Calculated properties

a vacuum-separated Hf$_{0.5}$Zr$_{0.5}$O$_2$ (111) slab containing 6 cation planes and constructed from the non-centrosymmetric orthorhombic structure (space group Pca2_1) (polar axis c, Hf and Zr in alternate planes, with 1 × (OH⁻ added on the positive face and H⁺ added on the negative face), doped with 1 La for Hf and 1 interstitial H per 45 Å² cell, dopants in the outermost cation layer at the polarization's positive face) was studied in r2SCAN+rVV10 (remark: this method missed its lab check), where its E$_{seg}$ vs. slab center (negative favors segregation) equals -2.604 eV per La.
a free-standing (101) slab of tetragonal (P42/nmc) ZrO$_2$ with 6 cation layers (1 La replacing Zr plus 1 F replacing O per 45 Å² cell, dopants one cation layer below the surface, no adsorbates, indices w.r.t. the 3.6 × 3.6 × 5.2 Å cell) was studied in LDA on r2SCAN+rVV10 geometries (remark: the same calculation in r2SCAN+rVV10 missed its lab check), where its E$_{seg}$ vs. slab center (negative favors segregation) equals -0.509 eV per La.